First-principles data

r2SCAN meta-GGA run on Au3Sr2P (Fmmm) finished: zz component of the P electric-field-gradient tensor in its principal axis system = -5.18 ×10²¹ V/m², quadrupole asymmetry parameter for phosphorus = 0.10
r2SCAN meta-GGA run on Au3Mg2 (Fdd2) finished: zz component of the Mg electric-field-gradient tensor in its principal axis system = -0.56 ×10²¹ V/m², quadrupole asymmetry parameter for magnesium = 0.56, absolute value of the nuclear quadrupole coupling constant of magnesium = 2.70 MHz, max. NQR freq. (Mg) = 0.768 MHz
r2SCAN+rVV10 run on C8H28Cl8N4O2Sn (P-1) finished: zz component of the Sn electric-field-gradient tensor in its principal axis system = -1.05 ×10²¹ V/m², quadrupole asymmetry parameter for tin = 0.72, zz component of the O electric-field-gradient tensor in its principal axis system = -13.8 ×10²¹ V/m², quadrupole asymmetry parameter for oxygen = 0.82, absolute value of the nuclear quadrupole coupling constant of oxygen = 8.55 MHz, max. NQR freq. (O) = 2.33 MHz
r2SCAN+U+rVV10 run on TlMoOI4 (C2) finished: zz component of the Tl electric-field-gradient tensor in its principal axis system = -3.63 ×10²¹ V/m², quadrupole asymmetry parameter for thallium = 0.90, zz component of the Mo electric-field-gradient tensor in its principal axis system = -3.21 ×10²¹ V/m², quadrupole asymmetry parameter for molybdenum = 0.89, absolute value of the nuclear quadrupole coupling constant of molybdenum = 1.71 MHz, max. NQR freq. (Mo) = 0.459 MHz
r2SCAN+rVV10 run on ZrAt2Cl (Cmcm) finished: zz component of the Cl electric-field-gradient tensor in its principal axis system = -3.57 ×10²¹ V/m², quadrupole asymmetry parameter for chlorine = 0.24, absolute value of the nuclear quadrupole coupling constant of chlorine = 7.06 MHz, max. NQR freq. (Cl) = 3.57 MHz
r2SCAN meta-GGA run on Zn2Au2Mg2Y (R-3m) finished: zz component of the Y electric-field-gradient tensor in its principal axis system = -0.41 ×10²¹ V/m², quadrupole asymmetry parameter for yttrium = 0.00, zz component of the Mg electric-field-gradient tensor in its principal axis system = -0.32 ×10²¹ V/m², quadrupole asymmetry parameter for magnesium = 0.00, absolute value of the nuclear quadrupole coupling constant of magnesium = 1.54 MHz, max. NQR freq. (Mg) = 0.461 MHz
r2SCAN meta-GGA run on AgAu2Sb (Pmc21) finished: zz component of the Ag electric-field-gradient tensor in its principal axis system = 5.37 ×10²¹ V/m², quadrupole asymmetry parameter for silver = 0.64, zz component of the Sb electric-field-gradient tensor in its principal axis system = -3.41 ×10²¹ V/m², quadrupole asymmetry parameter for antimony = 0.60, absolute value of the nuclear quadrupole coupling constant of antimony = 44.8 MHz, max. NQR freq. (Sb) = 12.7 MHz
r2SCAN+U run on PaMn4Li3O12 (Im-3) finished: zz component of the Li electric-field-gradient tensor in its principal axis system = 0.35 ×10²¹ V/m², quadrupole asymmetry parameter for lithium = 0.20, absolute value of the nuclear quadrupole coupling constant of lithium = 0.334 MHz, max. NQR freq. (Li) = 0.168 MHz, zz component of the Mn electric-field-gradient tensor in its principal axis system = -1.99 ×10²¹ V/m², quadrupole asymmetry parameter for manganese = 0.00
r2SCAN meta-GGA run on Co8ZrY3 (R3m) finished: zz component of the Zr electric-field-gradient tensor in its principal axis system = 0.22 ×10²¹ V/m², quadrupole asymmetry parameter for zirconium = 0.00, absolute value of the nuclear quadrupole coupling constant of zirconium = 0.928 MHz, max. NQR freq. (Zr) = 0.278 MHz
r2SCAN meta-GGA run on EuGe (Cmcm) finished: zz component of the Eu electric-field-gradient tensor in its principal axis system = -3.44 ×10²¹ V/m², quadrupole asymmetry parameter for europium = 0.30, absolute value of the nuclear quadrupole coupling constant of europium = 75.0 MHz, max. NQR freq. (Eu) = 22.1 MHz, zz component of the Ge electric-field-gradient tensor in its principal axis system = -10.9 ×10²¹ V/m², quadrupole asymmetry parameter for germanium = 0.62
r2SCAN+rVV10 run on C10H10Br2Cl4N2O2U (C2/m) finished: zz component of the N electric-field-gradient tensor in its principal axis system = 1.85 ×10²¹ V/m², quadrupole asymmetry parameter for nitrogen = 0.53, absolute value of the nuclear quadrupole coupling constant of nitrogen = 0.913 MHz, max. NQR freq. (N) = 0.805 MHz, zz component of the U electric-field-gradient tensor in its principal axis system = 75.8 ×10²¹ V/m², quadrupole asymmetry parameter for uranium = 0.01
r2SCAN meta-GGA run on IrTlRbF6 (P-31c) finished: zz component of the F electric-field-gradient tensor in its principal axis system = 17.6 ×10²¹ V/m², quadrupole asymmetry parameter for fluorine = 0.06